Computed values

At the GGA-PBEsol level, cubic Ti2Co6B(111) surface [Fm-3m] (film thickness 4.2 Å) shows a work function of 5.08 eV. According to r²SCAN+D3(BJ), B on the C site in trigonal ZnC [P-3m1] (1/18 substitution) has a density of states within about 0.4 eV of the Fermi level of 0.138 states/eV per atom. At the GGA-PBEsol level, Br on the Cl site (site 2 of 2) in rhombohedral RbYIn2Cl6 [R3] (1/24 substitution) shows a lattice constant a of 7.723 Å, a lattice constant c of 19.50 Å, a mean distance from the doped site to its nearest neighbour of 2.830 Å and a change in volume per atom of 0.627 %. According to HSE12s, orthorhombic Y2IrNi(010) surface [Amm2] (film thickness 7.7 Å) has a calculated band gap of 0.00 eV. According to r²SCAN+rVV10, tetragonal Sc3PdNi2(110) surface [P4/mmm] (film thickness 6.7 Å) has a surface energy of 1.60 J/m2. According to GGA-PBEsol, tetragonal Ta2NbGa2(100) surface [P4/mbm] (film thickness 3.4 Å) has a surface energy of 2.71 J/m2. At the r²SCAN level, tetragonal Hf5Mn4Ga [P4/mmm] shows a formation energy of -0.12 eV/atom. At the SOGGA level, a neutral In-on-Nb antisite in tetragonal Mg2NbRh4In [P4/mmm] (calculated in a cell of 32 atoms) shows a density of states within about 0.4 eV of the Fermi level of 0.276 states/eV per atom. At the r²SCAN+D3(BJ) level, Ga5Al3Se4S4 [P3m1] shows a lattice constant a of 3.661 Å and a lattice constant c of 31.84 Å. According to r²SCAN, P substituting for O (4-fold site) in K2Al2O3F2 [C2/m] (1 in 12) has a substitution energy of 6.64 eV. At the r²SCAN level, a (010)-oriented surface of güggenite (MgCu2O3) (film thickness 9.3 Å) shows a work function of 5.44 eV. At the r²SCAN level, monoclinic TiBi4 [C2/c] shows a shortest distance between two atoms of 2.918 Å. At the r²SCAN level, neutral interstitial H in orthorhombic Rb2Pt3S4 [Fmmm] (calculated in a cell of 36 atoms) shows a largest shift of a host atom of 0.227 Å. According to PET-OMat-S (machine-learned potential), monoclinic Cu4PbGeS4Se2 [Cm] has a transverse speed of sound in a polycrystal of 2.021 km/s and an elastic Debye temperature of 244.1 K. At the GGA-PBEsol level, orthorhombic GaAlSb2(100) surface [Pca21] (film thickness 15.0 Å) shows a surface energy of 0.47 J/m2. According to HSE12s, monoclinic CuSnSbSe3(010) surface [P21/m] (film thickness 8.0 Å) (remark: doubtful: it includes the strain energy of another functional's geometry) has a surface energy of 0.15 J/m2. According to GGA-PBEsol, Bi substituting for Te (next to 2 Cd and 2 Zn) in CdZn3Se2Te2 [Amm2] (1 in 8) (remark: doubtful: the moment doesn't fit the electron count, so bands are partly filled on this k-mesh) has a net spin moment of the cell of 0.630 μB and a largest spin moment on one atom of 0.126 μB. According to GGA-PBEsol, Nb on the vanadium site in B2 VRu [Pm-3m] (1/16 substitution) has a density of states within about 0.4 eV of the Fermi level of 1.554 states/eV per atom. According to PET-MAD-S 1.6 (machine-learned potential), monoclinic Pb8Se3Te2S3 [P2/m] has a highest zone-centre vibration of the computed cell of 182.2 cm⁻¹. At the r²SCAN level, orthorhombic Ag2HgSnS2Se2 [Fmm2] shows a formation energy of -0.30 eV/atom. When CuInS2 (chalcopyrite, I-42d) is measured, the electron affinity is 4.04 eV. At the LDA level, the (010) surface of CuInS2 [Pna21] (15.5 Å film) shows an electron affinity of 4.86 eV. At the HSE06 level, rhombohedral Ba3Be3As2PH3 [R3] shows a formation energy of -0.79 eV/atom. At the PBEsol+DMFT level, La on the Sr site in monoclinic SrYNi2Ge4 [C2] (1/4 substitution) shows a largest lasting moment of a d shell in the paramagnet of 0.060 μB and a largest instantaneous moment of a d shell of 0.988 μB. At the PBE0 level, tetragonal GdDyV2O8 [I-4m2] (remark: doubtful) shows a calculated band gap of 4.97 eV. At the PBEsol+D3 level, an atomically thin sheet of rhombohedral CdAt2 [R-3m] (2-layer-thick film) shows an electron affinity of 4.02 eV. At the HSE06 level, Au on the Pd site in trigonal ScPdP [P31m] (1/9 substitution) (remark: doubtful: it includes the strain energy of another functional's geometry) shows a substitution energy of 1.61 eV. At the HISS level, rhombohedral BaIrGa2(11-20) surface [R-3m] (film thickness 12.8 Å) (remark: doubtful: it includes the strain energy of another functional's geometry) shows a surface energy of 0.99 J/m2. According to r²SCAN+rVV10, orthorhombic La2OSe2(100) surface [Cmc21] (film thickness 6.2 Å) has an ionization energy of 4.57 eV. At the GGA-PBEsol level, orthorhombic CsBeBr3(010) surface [Cmc21] (film thickness 14.2 Å) (remark: doubtful: the cells may differ in a second way, such as a distortion that only some of them made, so their differences needn't come from the stated change) shows a calculated band gap of 4.59 eV. According to PET-OMAD-S (machine-learned potential), Cs2LiIrBr6 [P-3m1] has a shear modulus (Hill average) of 5.11 GPa, a Young's modulus (Hill average) of 13.20 GPa, an elastic constant C11 of 25.94 GPa, an elastic constant C12 of 7.77 GPa, an elastic constant C13 of 2.03 GPa and an elastic constant C33 of 21.69 GPa. According to HSE06, rhombohedral ScInSe2(11-20) surface [R-3m] (film thickness 5.8 Å) has an electron affinity of 3.46 eV. According to optB88-vdW, monoclinic Ba2Cu2Cd2S5(100) surface [C2/m] (film thickness 19.9 Å) has an ionization energy of 3.84 eV.